Computed values

| Compound | Symmetry | Case | Theory | Density of states within about 0.2 eV of the Fermi energy [states/eV per atom] | Mean carrier speed at the Fermi energy [10⁵ m/s] | Strain-induced change in total energy [meV atom⁻¹] | Average in-plane stress (tensile positive) [GPa] |
|---|---|---|---|---|---|---|---|
| AlBaGe | P-6m2 | +1.5% isotropic strain within the (0001) plane | PBE+D3(BJ) | 0.542 | 4.589 | 4.543 | 1.686 |